Calculated properties

Xe (Fmmm)
functional: MS0
remark: doubtful: it includes the strain energy of another functional's geometry
total energy with respect to the face-centered cubic phase: 8.71 meV/atom

Kr (P63/mmc)
functional: optB86b-vdW
total energy with respect to the face-centered cubic phase: -0.05 meV/atom